{"compound": "Al/Sc-terminated Al3Sc(111) with adsorbed AlH3", "method": "detailed balance with unit sticking on r²SCAN+rVV10//rev-vdW-DF2", "remark": "the same calculation in rev-vdW-DF2 missed its lab check on binding energies; some starts fell apart, so it may be short-lived", "log10(k_des/s⁻¹) at 200 °C": -6.0, "log10(k_des/s⁻¹) at 300 °C": -2.2, "log10(k_des/s⁻¹) at 400 °C": 0.4}
{"compound": "Mo(110), with half a layer of O in threefold hollows (2×1)", "system": "surface Mo atom (bonded to O and 10 Mo, and to C of the adsorbate; 1.1 Å below the adsorbate-free surface's top heavy atom; one of 2 alike) beside intact adsorbed hexafluorobutadiene, coverage 0.89 per nm²", "method": "PBEsol ΔSCF on r²SCAN+rVV10 geometries", "remark": "its lab check passed, but had no case like this; a bond of the surface opens", "Mo 3d5/2 core-level binding energy relative to E_F (calibrated against one experimental peak) [eV]": 227.92, "Mo 3d5/2 binding energy shift relative to the substrate peak [eV]": 0.02}
{"compound": "aqueous Ge(OH)F2-OGe(OH)3 + HF2⁻ reaction (Ge–O cleavage, GeO2 cluster model)", "system": "3 further explicit waters, etchant at 1 mol/L, associative path", "method": "PBE0-D3(BJ)/SMD//B3LYP-D4", "remark": "this method missed its lab check", "Gibbs free energy barrier at 25 °C (largest rise from the reactants or any preceding minimum, including off-path minima) [kJ mol⁻¹]": 34.2, "log10(k_Eyring/s⁻¹) per bond at 25 °C with 1 mol/L etchant": 6.8}
{"compound": "Al(N(CH3)2)2F adsorbed on the Al/Ir-terminated IrAl(110) surface", "method": "detailed balance with unit sticking on rev-vdW-DF2", "remark": "this method missed its lab check on binding energies", "log10(k_des/s⁻¹) at 200 °C": -11.0, "log10(k_des/s⁻¹) at 300 °C": -5.6, "log10(k_des/s⁻¹) at 400 °C": -1.9}
{"compound": "a-InGaZnO4 at a low density of 5.24 g/cm³", "system": "In atom (with a share of the trapped electrons; neighbours O at 2.08, 2.20, 2.25 and 2.32 Å; nearest metal In at 2.74 Å; 4.47 Å from the defect) at interstitial H (charge -1; as a hydroxyl; nearest metals Zn at 2.5 Å, In at 2.7 Å, In at 2.7 Å, Zn at 3.1 Å and In at 3.3 Å)", "method": "LAK on r²SCAN geometries", "remark": "such values missed their lab check, which had only other elements; a learned potential made the glass; it may ionize in a larger cell; metals trap two of the electrons, and in HSE06 such forms are almost never as stable as charge +1; includes a lasting rearrangement of the glass", "¹¹⁵In NMR quadrupolar coupling parameter C_Q [MHz]": -364, "EFG asymmetry parameter η": 0.61}
{"compound": "complexation of aqueous [B(OH)3] by C6H8O7 to form [B(C6H6O7)(OH)(H2O)] with loss of H2O", "system": "ligand, in any protonation state: citrate", "method": "ωB97M-V/SMD//B3LYP-D4 with 12 explicit outer waters", "remark": "not checked against measurements, and ωB97M-V/SMD's mean absolute error on binding constants is 1.8 log units", "log K at 25 °C": 0.7, "Δ_rG° at 25 °C [kJ mol⁻¹]": -3.8}
{"compound": "θ-TaN", "system": "migration of the Ga_Ta–Vac_Ta pair, path: the lowest for long-range travel within one plane", "method": "DFT-r2SCAN", "remark": "a rival form or path lies close; not checked against measurements", "lowest principal value of the migration dipole tensor, P_saddle − ⟨P_ground⟩ with the ground state averaged over its orientations (positive when it dilates the lattice) [eV]": 3.9, "middle eigenvalue of ΔP = P_saddle − ⟨P_ground state⟩, with ⟨ ⟩ the average over orientations (positive for lattice expansion) [eV]": 10.6, "largest principal value of the saddle-point elastic dipole tensor relative to the orientationally averaged ground-state dipole tensor (positive for lattice expansion) [eV]": 13.5}
{"compound": "SiO2(101) (α-cristobalite, 4.9 single silanols/nm²)", "system": "band of the C-C stretch of CH bonded to two C and Ru (mixed with the skeletal bend at Ru bonded to five C and two O; the lower in wavenumber of 2 such; one mode per cell) at the reacting site after the step O-H* + RuCp2 → O-Ru(C5H5)* + CpH, 1.6 nm² cell", "method": "DFT-PBEsol", "remark": "the product may have lower forms", "average interatomic distance in the bonds that stretch [Å]": 1.440}
{"compound": "monoclinic HfO2", "space_group": "P21/c", "system": "H interstitial defect paired with a F dopant on an O site, charge -2, at a 4-fold site of O, C1 symmetry, local vibrational mode: the 2nd highest of 3", "method": "DFT-r2SCAN", "harmonic vibrational wavenumber [cm-1]": 1408, "wavenumber ν̃ in the harmonic approximation for ²H on the defect's H site [cm-1]": 1011}
{"compound": "RhSi", "space_group": "Pnma", "system": "H trapped at a vacancy of Si, H next to 3 Rh", "method": "DFT-r2SCAN", "net Bader charge of hydrogen [e]": -0.18, "volume of the H atom's Bader basin [Å3]": 4.5}
{"compound": "the reaction HCO* → CO* + H* on Si-terminated NbSi2(10-12)", "method": "harmonic transition-state theory on optB88-vdW//rev-vdW-DF2", "remark": "the same calculation in rev-vdW-DF2 missed its lab check on barriers; the surface itself rearranges", "log₁₀ of the forward rate constant k_f (s⁻¹) at 200 °C": 2.9, "log₁₀ of the forward rate constant k_f (s⁻¹) at 300 °C": 4.8, "log₁₀ of the forward rate constant k_f (s⁻¹) at 400 °C": 6.1, "log10 k_b (s⁻¹ per site, unit coverages) at 300 °C": 0.8}
{"compound": "bare Ru(0001)", "system": "reaction Ru(EtCp)(dmpd) → C14H19Ru* + H* (by C-H scission; Ru(EtCp)(dmpd) = (2,4-dimethylpentadienyl)(ethylcyclopentadienyl)ruthenium) at a full inhibitor layer of acetylacetone (enol) (bound by Hacac → C5H7O2* + ½ H2; 2.5 per nm²), 1.57 nm² cell, gas at 10 Pa", "method": "transition-state theory on r²SCAN+rVV10", "remark": "not checked against measurements; the inhibitors move aside, over an unknown barrier; with estimated vibrations", "Arrhenius activation energy of the reaction from the adsorbed state at 250 °C [eV]": 1.48, "log10 of the prefactor of the reaction from the adsorbed state in s⁻¹ at 250 °C": 14.0, "decadic logarithm of the rate coefficient in s⁻¹ for reaction out of the adsorbed state at 250 °C": -0.3, "log10 of the rate constant of the reverse reaction in s⁻¹ at 250 °C": 9.4, "log10 of the reactive sticking probability at 250 °C": -10.8}
{"compound": "amorphous Si3N4 with 4.3 NH2 and 4.3 NH per nm²", "system": "reaction Hhfac → C5HO2F6* + H* (Hhfac = hexafluoroacetylacetone (enol)), 1.16 nm² cell", "method": "optB88-vdW//r²SCAN+rVV10", "remark": "not checked against measurements; its edge-sharing tetrahedra may be unusually reactive; one patch of a glass that a learned potential made; the slab has a lower form", "reaction energy to the adsorbed products, relative to the separated reactants [eV]": -1.55}
{"compound": "diamond cubic Si", "space_group": "Fd-3m", "system": "Au at a substitutional site, net spin 2 μB at charge +1 and 1 μB at charge 0", "method": "DD-r²SCAN", "remark": "the spin is unsure", "ΔQ in the one-dimensional configuration coordinate diagram (+1/0) [amu^½ Å]": 2.11, "largest atom displacement on changing charge state, +1/0 [Å]": 0.11}
{"compound": "gaseous Mg(thd)", "system": "name: (2,2,6,6-tetramethyl-3,5-heptanedionato)magnesium", "method": "binary-encounter-Bethe (BEB) theory on Hartree-Fock orbitals with an ωB97M-V threshold", "remark": "not checked against measurements", "electron-impact total ionization cross section (TICS) at 8 eV [Å²]": 0.945, "electron-impact total ionization cross section (TICS) at 10 eV [Å²]": 1.83, "electron-impact total ionization cross section (TICS) at 12 eV [Å²]": 2.74, "electron-impact total ionization cross section (TICS) at 15 eV [Å²]": 4.92, "electron-impact total ionization cross section (TICS) at 20 eV [Å²]": 11.1, "electron-impact total ionization cross section (TICS) at 30 eV [Å²]": 20.8}
{"compound": "surface step CH2CH* + O* → CH2C* + OH* on the (111) face of nickel", "method": "optB88-vdW//rev-vdW-DF2", "remark": "the same calculation in rev-vdW-DF2 missed its lab check", "activation energy relative to the separately adsorbed reactants [eV]": 1.11}